Calculated properties

Crystal; Symmetry; System; Functional; Result
YMg4Se5; I4/mmm, #139; -; MS0; density of states within about 0.2 eV of the Fermi level 0.198 states/eV per atom
Cu5AgNi2; C2/m, #12; +3% axial strain in the [001] direction; HSE06; "density of states within about 0.2 eV of the Fermi level 0.248 states/eV per atom; spin polarisation near the Fermi level -12.73 %; largest spin moment on one atom 0.880 μB"